## LuCuO3 (space group Pnma)
Boltzmann equation in r2SCAN+U results
off-diagonal share of the phonon thermal conductivity at 300 K in an r2SCAN+U BTE calculation: 4.43 %
lattice thermal conductivity anisotropy κ_max/κ_min at 300 K (r2SCAN+U, BTE): 2.03
smallest principal value of the lattice thermal conductivity tensor at 300 K from the Boltzmann transport equation with r²SCAN+U: 5.01 W/m·K
mean phonon Γ/ω at 300 K (r2SCAN+U BTE): 1.57 %
average lattice thermal conductivity at 300 K from the Boltzmann transport equation with r2SCAN+U: 7.12 W/m·K

## tetragonal chromium antimonate (CrSbO₄) (space group #109)
Boltzmann equation in r2SCAN+U results
off-diagonal share of the phonon thermal conductivity at 300 K in an r2SCAN+U BTE calculation: 1.38 %
mean relative phonon linewidth at 300 K (r2SCAN+U): 0.6 %

## BiO2 (space group C2/c)
Boltzmann equation in r2SCAN+U+rVV10 results
off-diagonal share of the phonon thermal conductivity at 300 K in an r2SCAN+U BTE calculation: 5.52 %
smallest principal value of the lattice thermal conductivity tensor at 300 K from the Boltzmann transport equation with r²SCAN+U: 3.79 W/m·K
lattice thermal conductivity anisotropy κ_max/κ_min at 300 K (r2SCAN+U, BTE): 1.74
mean phonon Γ/ω at 300 K (r2SCAN+U BTE): 2.03 %
directionally averaged lattice thermal conductivity κ_lat at 300 K from r2SCAN+U with van der Waals corrections: 4.9 W/m·K

## trigonal CrLaTeO₆ (space group #163)
Boltzmann equation in r2SCAN+U results
off-diagonal share of the phonon thermal conductivity at 300 K in an r2SCAN+U BTE calculation: 3.76 %
mean phonon Γ/ω at 300 K (r2SCAN+U BTE): 0.94 %

## monoclinic FeNa₂F₅ (space group #15)
Boltzmann equation in r2SCAN+U results
off-diagonal share of the phonon thermal conductivity at 300 K in an r2SCAN+U BTE calculation: 39.62 %
mean phonon Γ/ω at 300 K (r2SCAN+U BTE): 7.68 %

## tetragonal MnMg₃O₄ (space group #139)
Boltzmann equation in r2SCAN+U results
off-diagonal share of the phonon thermal conductivity at 300 K in an r2SCAN+U BTE calculation: 2.74 %
mean phonon Γ/ω at 300 K (r2SCAN+U BTE): 1.37 %

## iron orthosilicate olivine
Boltzmann equation in r2SCAN+U results
off-diagonal share of the phonon thermal conductivity at 300 K in an r2SCAN+U BTE calculation: 14.05 %
mean relative phonon linewidth at 300 K (r2SCAN+U): 3.2 %

## rhombohedral MgGaTiP₃O₁₂ (space group #161)
Boltzmann equation in r2SCAN+U results
off-diagonal share of the phonon thermal conductivity at 300 K in an r2SCAN+U BTE calculation: 21.90 %
lattice thermal conductivity anisotropy κ_max/κ_min at 300 K (r2SCAN+U, BTE): 1.06
smallest principal value of the lattice thermal conductivity tensor at 300 K from the Boltzmann transport equation with r²SCAN+U: 3.23 W/m·K
mean phonon Γ/ω at 300 K (r2SCAN+U BTE): 2.51 %
isotropically averaged lattice contribution to the thermal conductivity at 300 K (DFT+U, r2SCAN functional): 3.35 W/m·K

## Ag11V6O26 (space group P-1)
Boltzmann equation in r2SCAN+U results
off-diagonal share of the phonon thermal conductivity at 300 K in an r2SCAN+U BTE calculation: 34.23 %
mean phonon Γ/ω at 300 K (r2SCAN+U BTE): 4.02 %

## Cu3MgV4O14 (space group P1)
Boltzmann equation in r2SCAN+U results
off-diagonal share of the phonon thermal conductivity at 300 K in an r2SCAN+U BTE calculation: 42.56 %
mean phonon Γ/ω at 300 K (r2SCAN+U BTE): 5.03 %

## rhombohedral NiGeO₃ (space group #148)
Boltzmann equation in r2SCAN+U results
off-diagonal share of the phonon thermal conductivity at 300 K in an r2SCAN+U BTE calculation: 1.64 %
mean phonon Γ/ω at 300 K (r2SCAN+U BTE): 1.24 %

## orthorhombic VCuO₄ (space group #74)
Boltzmann equation in r2SCAN+U+rVV10 results
off-diagonal share of the phonon thermal conductivity at 300 K in an r2SCAN+U BTE calculation: 8.30 %
smallest principal value of the lattice thermal conductivity tensor at 300 K from the Boltzmann transport equation with r²SCAN+U: 1.38 W/m·K
lattice thermal conductivity anisotropy κ_max/κ_min at 300 K (r2SCAN+U, BTE): 11.71
mean phonon Γ/ω at 300 K (r2SCAN+U BTE): 3.67 %
directionally averaged lattice thermal conductivity κ_lat at 300 K from r2SCAN+U with van der Waals corrections: 8.09 W/m·K

## delafossite cuprous ferrite
Boltzmann equation in r2SCAN+U results
off-diagonal share of the phonon thermal conductivity at 300 K in an r2SCAN+U BTE calculation: 0.74 %
mean phonon Γ/ω at 300 K (r2SCAN+U BTE): 2.03 %

## orthorhombic nickel orthovanadate (Ni₃V₂O₈) (space group #64)
Boltzmann equation in r2SCAN+U results
off-diagonal share of the phonon thermal conductivity at 300 K in an r2SCAN+U BTE calculation: 3.48 %
mean phonon Γ/ω at 300 K (r2SCAN+U BTE): 1.42 %

## orthorhombic CuGeO3 (space group Pmma)
Boltzmann equation in r2SCAN+U+rVV10 results
off-diagonal share of the phonon thermal conductivity at 300 K in an r2SCAN+U BTE calculation: 2.00 %
mean phonon Γ/ω at 300 K (r2SCAN+U BTE): 1.90 %

## monoclinic V₂Cu₂CaO₈ (space group #14)
Boltzmann equation in r2SCAN+U results
off-diagonal share of the phonon thermal conductivity at 300 K in an r2SCAN+U BTE calculation: 30.94 %
mean relative phonon linewidth at 300 K (r2SCAN+U): 2.6 %